reaction Ru(C6H6)(tmm)(g) + 8 H2O(g) → Ru(s) + C6H6(g) + 4 CO2(g) + 11 H2(g), tmm: trimethylenemethane by ωB97M-V with measured sublimation enthalpies (remark: this method missed its lab check) -> ΔH_298K for the reaction 1.29 eV
Si(100)-(2×1) with every dimer capped by one NH2 and one H, the NH2 groups aligned on one side of the row, Cl atom (bonded to Si; Cl-Si 2.18 Å) of intact adsorbed SiH2Cl2, coverage 0.85 per nm² by HSE06 ΔSCF on r2SCAN+rVV10 geometries (remark: its lab check passed, but had no case like this; at best metastable, as a reacted form is lower) -> binding energy Eb of the chlorine 2p3/2 level with respect to the vacuum level of the surface without adsorbates (calibrated to one measured line) 202.71 eV
CH3C on IrAl(110) with mixed Al/Ir termination, 1.02 nm² cell by optB88-vdW//rev-vdW-DF2 (remark: not checked against measurements; at best metastable in rev-vdW-DF2; a forced packing, past saturation; lies above a mixture of thinner and denser layers in rev-vdW-DF2) -> E_form per adsorbate (mean, 10.8 nm⁻², reference states CH4(g), H2(g)) 2.91 eV
the reaction SiN* → N* + Si* on Ir(111) by optB88-vdW//rev-vdW-DF2 (remark: not checked against measurements) -> ΔE_rxn (species adsorbed separately) -0.61 eV
amorphous indium gallium zinc oxide with an atomic ratio of In:Ga:Zn = 1:4:1, Ga atom (bonded to 5 O; 3.44 Å from the defect) at interstitial H (charge -1; as H on metal; nearest metals Zn at 1.6 Å, Ga at 1.8 Å, Ga at 2.7 Å, Ga at 3.4 Å and Ga at 3.4 Å) by HSE06 on r2SCAN geometries (remark: such values missed their lab check; a learned potential made the glass; usually not the lowest form at this charge) -> C_Q (e²qQ/h) of ⁷¹Ga 12.2 MHz
LaF3(0001) facet, ligand transfer F* + SiCl4 → Cl* + SiFCl3, which hands Cl to a top La atom (originally bonded to 9 F; already with 2 Cl in place of as many F), 1.33 nm² cell by ωB97M-V//r2SCAN+rVV10 (remark: not checked against measurements) -> reactant adsorption energy before reaction (negative means binding) -0.68 eV
C at the S site of monolayer PdS2 in the pentagonal phase (free-standing) by HSE06 (remark: such values missed their lab check) -> E(0/−) - E_VBM 2.41 eV, E_CBM - E(0/−) -0.22 eV, vacuum-referenced (0/-1) charge transition level -3.79 eV
solid In(C5H7O3)3 (C5H7O3 has SMILES COC(=O)C=C(C)[O-]), molecular crystal, space group P-1, 2 formula units per primitive cell, hypothetical packing copied from the Al analogue by r2SCAN-D4//rev-vdW-DF2 (remark: the same calculation in rev-vdW-DF2 missed its lab check on differences between like compounds) -> E_sub (no ZPE or thermal corrections) 132.2 kJ/mol, Δ_subH at 298 K (approximated by static Δ_subE − 2RT) 127.2 kJ/mol, dispersion component (D4) of the static energy of sublimation 80.1 kJ/mol
aqueous cleavage of the Ge-F bond of [GeF5-F]²⁻ by water, 3 further explicit waters, in pure water, dissociative path by ωB97M-V/SMD//B3LYP-D4 (remark: this method missed its lab check; the change with temperature is unreliable; continuum solvation is poor at so high a charge) -> ΔG‡ at 80 °C (maximum rise in G from the reactants or any prior minimum) 101.8 kJ/mol, decadic logarithm of the Eyring–Polanyi rate per bond in s⁻¹ at 80 °C in neat water -2.2, ΔG‡ at 160 °C (maximum rise in G from the reactants or any prior minimum) 113.6 kJ/mol, decadic logarithm of the Eyring–Polanyi rate per bond in s⁻¹ at 160 °C in neat water -0.7
InN in P6_3mc, γ-line for a rigid shift of 1/3[-12-10] on the (10-10) plane, between atomic planes 1.02 Å apart, between its closer planes by LDA on r2SCAN geometries (remark: not checked against measurements) -> unstable stacking fault energy γ_usf with in-plane relaxation also allowed 2226 mJ/m²
free-standing (111) slab of monoclinic (P21/c) HfO2 with 4 cation layers, bare by HSE06 on r2SCAN+rVV10 geometries (remark: not checked against measurements; the k-mesh can miss a band edge) -> IP (average of both sides) 7.87 eV, electron affinity averaged over both surfaces 2.17 eV, calculated energy gap (counting any surface states) 5.7 eV
gas-phase dissociative ionization e⁻ + TiCpF2 → TiF2 + Cp⁺ + 2 e⁻ by B2GP-PLYP-D3(BJ)//ωB97X-D3(BJ) (remark: not checked against measurements) -> thermochemical reaction threshold ΔE(0 K) 12.39 eV